DFT results

## association complex formed by ZrH$_{2}$Cl$_{2}$ and BH$_{3}$ in the gas phase before they exchange ligands to yield ZrH$_{3}$Cl and BH$_{2}$Cl, singlet spin state
ωB97X-D3(BJ) results
entropy change from the isolated reactants at 298 K and 1 bar: -145.9 J/(mol K)
length of the extra zirconium-boron bond connecting the two reaction partners: 2.28 Å
Zr-B Mayer bond order (extra bond between the reactants): 0.57
length of the extra zirconium-hydrogen bond connecting the two reaction partners: 2.10 Å
Zr-H Mayer bond order (extra bond between the reactants): 0.26
length of the extra hydrogen-boron bond connecting the two reaction partners: 1.26 Å

## pre-reaction complex of the gas-phase protolysis MoI$_{4}$ + CH$_{3}$OH → Mo(CH$_{3}$O)I$_{3}$ + HI, multiplicity = 3
ωB97X-D3(BJ) results
entropy change from the isolated reactants at 298 K and 1 bar: -142.7 J/(mol K)
net charge of the first reactant fragment from Hirshfeld population analysis: -0.16 e
net spin population on the first reactant fragment: 1.96

## reactant complex of the gas-phase protolysis Ti(N(CH3)2)4 + CH3CH(CH3)OH → Ti(CH3CH(CH3)O)(N(CH3)2)3 + HN(CH3)2, singlet spin state
ωB97X-D3(BJ) results
entropy change from the isolated reactants at 298 K and 1 bar: -178.4 J/(mol K)
net charge of the first reactant fragment from Hirshfeld population analysis: 0.05 e

## gas-phase RhF$_{6}$ + GeH$_{3}$ abstraction product complex before separation into RhF$_{5}$ and GeH$_{3}$F, multiplicity = 3
ωB97X-D3(BJ) results
entropy change from the isolated reactants at 298 K and 1 bar: -133.5 J/(mol K)
net charge of the first reactant fragment from Hirshfeld population analysis: -0.38 e
net spin population on the first reactant fragment: 2.00

## gas-phase MoOCl$_{3}$ + SiF$_{2}$ → MoO(SiClF$_{2}$)Cl$_{2}$ insertion intermediate, doublet, old and new bonds both present
ωB97X-D3(BJ) results
entropy change from the isolated reactants at 298 K and 1 bar: -174.5 J/(mol K)
net charge of the first reactant fragment from Hirshfeld population analysis: -0.07 e
net spin population on the first reactant fragment: 0.97

## product-side complex on the gas-phase ligand-exchange pathway from SnCl$_{2}$ + GeH$_{4}$ to SnHCl + GeH$_{3}$Cl, singlet spin state
ωB97X-D3(BJ) results
entropy change from the isolated reactants at 298 K and 1 bar: -127.4 J/(mol K)
net charge of the first reactant fragment from Hirshfeld population analysis: -0.10 e

## association complex formed by WHF$_{5}$ and AlH$_{3}$ in the gas phase before they exchange ligands to yield WH$_{2}$F$_{4}$ and AlH$_{2}$F, singlet spin state
ωB97X-D3(BJ) results
entropy change from the isolated reactants at 298 K and 1 bar: -166.6 J/(mol K)
length of the extra tungsten-aluminum bond connecting the two reaction partners: 2.88 Å
W-Al Mayer bond order (extra bond between the reactants): 0.37
length of the extra hydrogen-aluminum bond connecting the two reaction partners: 1.72 Å
H-Al Mayer bond order (extra bond between the reactants): 0.37
net charge of the first reactant fragment from Hirshfeld population analysis: -0.10 e

## association complex formed by InCl$_{3}$ and SiH(CH$_{3}$)$_{3}$ in the gas phase before they exchange ligands to yield InHCl$_{2}$ and SiCl(CH$_{3}$)$_{3}$, singlet spin state
ωB97X-D3(BJ) results
entropy change from the isolated reactants at 298 K and 1 bar: -140.3 J/(mol K)
length of the extra indium-silicon bond connecting the two reaction partners: 3.25 Å
In-Si Mayer bond order (extra bond between the reactants): 0.13
net charge of the first reactant fragment from Hirshfeld population analysis: -0.20 e

## intermediate of the gas-phase ligand exchange Pt(acac)2 + BCl3 → Pt(acac)Cl + BCl2OC(CH3)(CHC(CH3)(O)), singlet, with both the old and the new bonds; acac: acetylacetonate
ωB97X-D3(BJ) results
entropy change from the isolated reactants at 298 K and 1 bar: -168.1 J/(mol K)
net charge of the first reactant fragment from Hirshfeld population analysis: 0.27 e

## the product complex of the gas-phase protolysis Rh(Me-amd)(CO)2 + CH3SH → Rh(CH3S)(CO)2 + HMe-amd, singlet; HMe-amd: N,N'-dimethylacetamidine, Me-amd: N,N'-dimethylacetamidinate
ωB97X-D3(BJ) results
entropy change from the isolated reactants at 298 K and 1 bar: -162.8 J/(mol K)
net charge of the first reactant fragment from Hirshfeld population analysis: 0.18 e

## initial complex formed between RhCl₂F and HF in the gas phase before protolytic cleavage to RhClF₂ and HCl, triplet multiplicity
ωB97X-D3(BJ) results
entropy change from the isolated reactants at 298 K and 1 bar: -131.3 J/(mol K)
net charge of the first reactant fragment from Hirshfeld population analysis: -0.10 e
net spin population on the first reactant fragment: 2.00

## ligand-transfer intermediate in the gas-phase reaction HfF$_{4}$ + BCl$_{3}$ → HfClF$_{3}$ + BCl$_{2}$F, in the singlet state, with the new bonds and those yet to be cleaved
ωB97X-D3(BJ) results
entropy change from the isolated reactants at 298 K and 1 bar: -157.3 J/(mol K)
length of the extra hafnium-chlorine bond connecting the two reaction partners: 2.68 Å
Hf-Cl Mayer bond order (extra bond between the reactants): 0.43
net charge of the first reactant fragment from Hirshfeld population analysis: -0.05 e

## reactant complex of the gas-phase abstraction Ru(cymene)(chd) + CH3 → Ru(cyclo[C(CH(CH3)2)CHCHC(CH2)CHCH])(chd) + CH4, doublet; chd: 1,3-cyclohexadiene, cymene: p-cymene
ωB97X-D3(BJ) results
entropy change from the isolated reactants at 298 K and 1 bar: -104.0 J/(mol K)
net charge of the first reactant fragment from Hirshfeld population analysis: -0.01 e
net spin population on the first reactant fragment: 0.03

## ligand-transfer intermediate in the gas-phase reaction TaHI$_{4}$ + BH$_{3}$ → TaH$_{2}$I$_{3}$ + BH$_{2}$I, in the singlet state, with the new bonds and those yet to be cleaved
ωB97X-D3(BJ) results
entropy change from the isolated reactants at 298 K and 1 bar: -153.2 J/(mol K)
length of the extra tantalum-boron bond connecting the two reaction partners: 2.33 Å
Ta-B Mayer bond order (extra bond between the reactants): 0.42
length of the extra tantalum-hydrogen bond connecting the two reaction partners: 2.11 Å
Ta-H Mayer bond order (extra bond between the reactants): 0.24
net charge of the first reactant fragment from Hirshfeld population analysis: 0.11 e

## product complex of the gas-phase protolysis Al(CH3CH(CH3)O)(CH3)2 + CH3CH2OH → Al(CH3CH2O)(CH3)2 + CH3CH(CH3)OH, singlet spin state
ωB97X-D3(BJ) results
entropy change from the isolated reactants at 298 K and 1 bar: -188.3 J/(mol K)
net charge of the first reactant fragment from Hirshfeld population analysis: 0.10 e

## an intermediate of the gas-phase protolysis Ta(OH)2Br3 + H2O → Ta(OH)3Br2 + HBr, singlet, whose only reacting bonds are the old H-O and the new Ta-O
ωB97X-D3(BJ) results
entropy change from the isolated reactants at 298 K and 1 bar: -146.8 J/(mol K)
net charge of the first reactant fragment from Hirshfeld population analysis: -0.13 e

## reactant complex of the gas-phase reaction Hf(CH3)2Cp2 + Si(OH)3(Si(OH)3) → Hf(Si(OH)3)(CH3)Cp2 + Si(OH)3(CH3), singlet; second reactant: a molecular model of an oxygen vacancy, which is an Si-Si bond; surface modeled: silica
ωB97X-D3(BJ) results
entropy change from the isolated reactants at 298 K and 1 bar: -182.5 J/(mol K)
net charge of the first reactant fragment from Hirshfeld population analysis: 0.01 e

## the reactant complex of the gas-phase abstraction Ru(CH2CHCHCH2)(PhEt) + NH2 → Ru(cyclo[C(CH2CH2)CHCHCHCHCH])(CH2CHCHCH2) + NH3, doublet; PhEt: ethylbenzene
ωB97X-D3(BJ) results
entropy change from the isolated reactants at 298 K and 1 bar: -123.9 J/(mol K)
net charge of the first reactant fragment from Hirshfeld population analysis: 0.04 e
net spin population on the first reactant fragment: 0.02

## association complex formed by RhCl(CO)$_{2}$ and GeH$_{4}$ in the gas phase before they exchange ligands to yield RhH(CO)$_{2}$ and GeH$_{3}$Cl, singlet spin state
ωB97X-D3(BJ) results
entropy change from the isolated reactants at 298 K and 1 bar: -135.3 J/(mol K)
length of the extra rhodium-germanium bond connecting the two reaction partners: 2.61 Å
Rh-Ge Mayer bond order (extra bond between the reactants): 0.42
net charge of the first reactant fragment from Hirshfeld population analysis: -0.10 e

## the product complex of the gas-phase protolysis Si(OCH3)4 + N2H4 → Si(NHNH2)(OCH3)3 + CH3OH, singlet
ωB97X-D3(BJ) results
entropy change from the isolated reactants at 298 K and 1 bar: -139.5 J/(mol K)
net charge of the first reactant fragment from Hirshfeld population analysis: -0.02 e

## the reactant complex of the gas-phase abstraction RhH(CO)4 + Cl → Rh(CO)4 + HCl, doublet
ωB97X-D3(BJ) results
entropy change from the isolated reactants at 298 K and 1 bar: -80.4 J/(mol K)
length of the extra rhodium-chlorine bond connecting the two reaction partners: 2.39 Å
Rh-Cl Mayer bond order (extra bond between the reactants): 0.78
net charge of the first reactant fragment from Hirshfeld population analysis: 0.39 e
net spin population on the first reactant fragment: 0.96

## product-side complex on the gas-phase ligand-exchange pathway from RhHCl$_{2}$ + AlH$_{3}$ to RhH$_{2}$Cl + AlH$_{2}$Cl, multiplicity = 3
ωB97X-D3(BJ) results
entropy change from the isolated reactants at 298 K and 1 bar: -132.5 J/(mol K)
length of the extra rhodium-aluminum bond connecting the two reaction partners: 2.52 Å
Rh-Al Mayer bond order (extra bond between the reactants): 0.52
length of the extra rhodium-hydrogen bond connecting the two reaction partners: 1.77 Å
Rh-H Mayer bond order (extra bond between the reactants): 0.46
hydrogen–hydrogen distance for the additional bond joining the two reactants: 1.49 Å

## reactant complex of the gas-phase ligand exchange Cu(acac)2 + BCl3 → Cu(acac)Cl + BCl2OC(CH3)(CHC(CH3)(O)), doublet; acac: acetylacetonate
ωB97X-D3(BJ) results
entropy change from the isolated reactants at 298 K and 1 bar: -174.1 J/(mol K)
net charge of the first reactant fragment from Hirshfeld population analysis: 0.39 e
net spin population on the first reactant fragment: 1.00